- Y2Ni6B (Fm-3m): PBEsol (remark: doubtful: the cell is unstable against strain in DFT) elastic stiffness coefficient c$_{11}$ 204.5 GPa, elastic stiffness coefficient c$_{12}$ 129.9 GPa, elastic stiffness coefficient c$_{44}$ -28.93 GPa
- PtCu$_{2}$Al (F-43m): PBEsol N(E) within ~0.2 eV of E$_{F}$ 0.319 states/eV per atom, average v$_{F}$ 10.09 10⁵ m/s, elastic stiffness coefficient c$_{11}$ 175.4 GPa, elastic stiffness coefficient c$_{12}$ 187.4 GPa, elastic stiffness coefficient c$_{44}$ 97.48 GPa
- Ga$_{6}$Te$_{4}$SeS (Cm), 2D form, layer number N = 1: r2SCAN+D3(BJ) (remark: doubtful) electron affinity (EA) 3.59 eV
- SrPt$_{2}$Zn$_{4}$ (P4$_{2}$/mnm), neutral interstitial strontium (Sr$_{i}$), 28-atom supercell, elemental reference states: r2SCAN+SOC (remark: doubtful: it includes the strain energy of another functional's geometry) formation energy E$_{f}$ 3.58 eV
- YTaGe (P4/nmm), indium atom occupying a germanium lattice site (In$_{Ge}$), 1 out of 8: PET-MAD-S 1.6 (machine-learned potential) substitution energy E$_{sub}$ 1.34 eV
- Zr$_{6}$S$_{3}$Se$_{8}$Cl, 2D form, dopant pair: middle: PBEsol (remark: doubtful) work function Φ 5.04 eV
- LiLaPtSn (F-43m), iridium atom occupying a platinum lattice site (Ir$_{Pt}$), 1 out of 8: r2SCAN lattice constant a 6.945 Å, average distance from the dopant site to its 8 nearest neighbors 2.982 Å, ΔV$_{atom}$/V$_{atom}$ -0.055 %
- Fe$_{3}$Co$_{2}$Ni$_{3}$B$_{4}$ (Cm): optPBE-vdW N(E) within ~0.4 eV of E$_{F}$ 0.832 states/eV per atom, spin polarization near the Fermi level -29.52 %, maximum local spin moment 1.874 μ_B
- CoTeI (Pmmn), neutral I vacancy, 24-atom cell: r2SCAN+rVV10 N(E) within ~0.4 eV of E$_{F}$ 0.387 states/eV per atom
- Sr$_{2}$Pd$_{4}$Zn$_{3}$In (P-4m2), neutral vacancy on the zinc sublattice (V$_{Zn}$) (5-fold site), 30-site supercell: r2SCAN average displacement of first-nearest-neighbor atoms away from the defect site -0.110 Å, maximum host-atom displacement 0.176 Å
- SrAu2AgZn2 (P-3m1), neutral Au-on-Ag antisite, 36-atom cell, from the pure elements: r2SCAN+D3(BJ)-ATM (remark: doubtful: it includes the strain energy of another functional's geometry) formation energy E$_{f}$ -0.23 eV
- TlZnCl3 (Cc), neutral Cl vacancy (site 1 of 3), 30-atom cell: PBEsol cell spin magnetic moment 1 μ_B, maximum local spin moment 0.157 μ_B